Simulation summary

At the r2SCAN+U level, cubic Sr2FeOsO6 in Fm-3m, no. 225 shows a calculated density of 7.02 g/cc.